RhAl (CsCl prototype), Σ5 (310)[001] symmetric tilt GB, S on Al site, substituting for Al 1.3 Å from the boundary plane, one solute atom per 0.84 nm²; r²SCAN (remark: not checked against measurements); E_seg relative to a substitutional site in bulk RhAl (negative if bound): -2.04 eV